DFT results

| compound | symmetry | system | functional | remark | result |
|---|---|---|---|---|---|
| Ba2AuCu | Pmc21 | neutral Ba vacancy (next to 4 Au and 3 Cu), 32-atom cell | HSE06 hybrid DFT | - | density of states within about 0.4 eV of the Fermi level 0.553 states/eV per atom |
| trigonal BaMgCu₂Si₂ | P3̄m1 | Zn_Cu defect, with 12.5% zinc | r2SCAN+SOC | - | density of states within about 0.4 eV of the Fermi level 0.402 states/eV per atom |
| tetragonal Y₂FeCo₃Si₄ | P4̄m2 | v_Si[0] defect (next to 2 Co, 2 Fe and 1 Si), calculated in a cell of 40 atoms | r2SCAN meta-GGA | doubtful | density of states within about 0.4 eV of the Fermi level 0.557 states/eV per atom; spin polarisation near the Fermi level 2.52 %; net spin moment of the cell 5.154 μB; largest spin moment on one atom 2.736 μB |
| trigonal Mn₄FeGe₃ | P3̄1m | Fe_Ge[0] defect, calculated in a cell of 32 atoms | mBEEF | - | density of states within about 0.4 eV of the Fermi level 0.448 states/eV per atom; spin polarisation near the Fermi level -24.34 %; net spin moment of the cell 63.59 μB; largest spin moment on one atom 3.707 μB |
| tetragonal YTaGe | P4/nmm | Ga_Ge defect, 1 of 8 replaced | r2SCAN meta-GGA | - | density of states within about 0.4 eV of the Fermi level 0.700 states/eV per atom |
| Ta4Nb4CN3 | P3m1 | neutral N vacancy (site 1 of 3), 48-atom cell | r2SCAN+SOC | - | density of states within about 0.4 eV of the Fermi level 0.449 states/eV per atom |
| orthorhombic ScNi₂Ge₃ | Fmmm | - | HSE12s | - | density of states within about 0.4 eV of the Fermi level 0.370 states/eV per atom |
| orthorhombic Y₂Cu₄SnGe₃ | C222 | Li_Cu defect (site 3 of 3), 1 of 12 replaced | DFT (PBEsol) | - | density of states within about 0.4 eV of the Fermi level 0.328 states/eV per atom |
| tetragonal Y₈CuSe₇ | I4/mmm | Te_Se defect (site 2 of 2), 1 of 14 replaced | TM | - | density of states within about 0.4 eV of the Fermi level 0.475 states/eV per atom |
| rhombohedral Ga₄N₃P | R3m | - | HSE06 hybrid DFT | - | density of states within about 0.4 eV of the Fermi level 0.037 states/eV per atom |
| Ti6In2N | P-3m1 | neutral In vacancy, 27-atom cell | r2SCAN meta-GGA | - | density of states within about 0.4 eV of the Fermi level 1.154 states/eV per atom |
| tetragonal MgSc₃Ir₂ | P4/mmm | Cd_Mg defect, 1 of 4 replaced | r2SCAN+SOC | - | density of states within about 0.4 eV of the Fermi level 0.468 states/eV per atom |
| tetragonal RuRh₂Co | P4/mmm | Rh_Ru[0] defect, calculated in a cell of 32 atoms | DFT (PBEsol) | - | density of states within about 0.4 eV of the Fermi level 1.223 states/eV per atom; spin polarisation near the Fermi level -16.27 %; largest spin moment on one atom 1.674 μB |
| rhombohedral Zr₂V₃Ir | R3̄m | - | DFT (PBEsol) | - | density of states within about 0.4 eV of the Fermi level 0.894 states/eV per atom; shear modulus (Hill average) 70.12 GPa; Young's modulus (Hill average) 187.5 GPa; elastic constant C11 268.5 GPa; elastic constant C12 133.6 GPa; elastic constant C13 155.9 GPa |
| trigonal TaW₃S₅Se₃ | P3m1 | v_W[0] defect (site 3 of 3), calculated in a cell of 36 atoms | rVV10 | - | density of states within about 0.4 eV of the Fermi level 0.374 states/eV per atom |
| orthorhombic TiIrSi | Pnma | W_Ti defect, 1 of 8 replaced | r2SCAN meta-GGA | - | density of states within about 0.4 eV of the Fermi level 0.537 states/eV per atom |
| orthorhombic Pt₄NiAl₂Co₃ | Amm2 | - | HSE06 hybrid DFT | - | density of states within about 0.4 eV of the Fermi level 0.204 states/eV per atom; spin polarisation near the Fermi level -4.66 %; largest spin moment on one atom 2.432 μB |
| cubic Nb₆IrSn | Pm3̄ | Pb_Sn defect, 1 of 4 replaced | DFT (PBEsol) | - | density of states within about 0.4 eV of the Fermi level 1.039 states/eV per atom |
| rhombohedral MnBi₂FeO₆ | R3̄ | - | LAK | - | density of states within about 0.4 eV of the Fermi level 0.228 states/eV per atom; spin polarisation near the Fermi level -14.92 %; largest spin moment on one atom 3.700 μB |
| Sc3Zn4Si2 | P-62m | - | DFT-LDA | - | density of states within about 0.4 eV of the Fermi level 0.370 states/eV per atom |
| Ti4Cu3Ag3 | Amm2 | - | r2SCAN+D3(BJ)-ATM | not the ground state | density of states within about 0.4 eV of the Fermi level 0.669 states/eV per atom; spin polarisation near the Fermi level 4.29 %; largest spin moment on one atom 0.712 μB |
| Ca3Ta3WN8 | R-3m | O substituting for N (6-fold site), 1 in 16 | r2SCAN meta-GGA | - | density of states within about 0.4 eV of the Fermi level 0.394 states/eV per atom |
| YFeB | P4/nmm | neutral B vacancy, 24-atom cell | r2SCAN meta-GGA | - | density of states within about 0.4 eV of the Fermi level 0.737 states/eV per atom; spin polarisation near the Fermi level -20.98 %; net spin moment of the cell 9.845 μB; largest spin moment on one atom 1.925 μB |
| orthorhombic TaPd₂ | Immm | Sb_Ta defect, 1 of 9 replaced | v2-sregTM | - | density of states within about 0.4 eV of the Fermi level 0.595 states/eV per atom |